{"compound": "Nb3VSi2C2", "space_group": "P3m1, no. 156", "method": "TPSS", "density of states within about 0.2 eV of the Fermi level [states/eV per atom]": 0.398}
{"compound": "HfAg5", "space_group": "P4/mmm, no. 123", "method": "HSE06 hybrid DFT", "density of states within about 0.2 eV of the Fermi level [states/eV per atom]": 0.444}
{"compound": "Co5Ge", "space_group": "Amm2", "method": "DFT (PBEsol)", "remark": "doubtful: it relaxed to a cell whose proportions differ from the given one's by over 8%", "volume [Å³/atom]": 10.7}
{"compound": "BaCdIn3", "space_group": "I4mm, no. 107", "method": "WC", "volume [Å³/atom]": 28.3}
{"compound": "RbYF4", "space_group": "P4/mmm, no. 123", "method": "TPSS", "computed smallest direct gap [eV]": 7.259}
{"compound": "Rb2AuCl", "space_group": "R-3m, no. 166", "method": "GAM", "mean electron mass [m_e]": 0.43}
{"compound": "ordered AlP0.75As0.25", "space_group": "P-4m2, no. 115", "system": "+1.6% uniaxial strain along [100]", "method": "HSE06 hybrid DFT", "computed band gap [eV]": 2.09}
{"compound": "CsTlK2I4", "space_group": "P2/m", "method": "DFT (PBEsol)", "shear modulus (Hill average) [GPa]": 5.63, "Young's modulus (Hill average) [GPa]": 14.72, "Poisson's ratio (Hill average)": 0.307, "longitudinal speed of sound in a polycrystal [km/s]": 2.193, "transverse speed of sound in a polycrystal [km/s]": 1.157}